According to DFT (r2SCAN), TaMnCo2 (Fm-3m) has a cell volume per atom of 13.2 Å³/atom.
According to r²SCAN+rVV10, Ba2PdH4 (P1) has a cell volume per atom of 17.8 Å³/atom.